Computed values

Calculations on the O$_{\mathrm{i}}$–H$_{\mathrm{i}}$ pair in α-Al$_2$O$_3$ (q = 0, S = 1/2, approximately C1 symmetry) with DD-PBE0 on HSE06 geometries (remark: this charge is never the stable one) yield a N↑ − N↓ summed over all Al atoms of -0.02 electrons, a N↑ − N↓ summed over all H atoms of 0.01 electrons and a N↑ − N↓ summed over all O atoms of 1.01 electrons. With r2SCAN on HSE06 geometries, we obtain for a P$_{\mathrm{Al}}$ center in wurtzite AlN (q = -3, S = 1/2, approximately C1 symmetry) (remark: this charge is never the stable one) a N↑ − N↓ summed over all Al atoms of 0.14 electrons, a N↑ − N↓ summed over all N atoms of 0.36 electrons and a N↑ − N↓ summed over all P atoms of 0.50 electrons.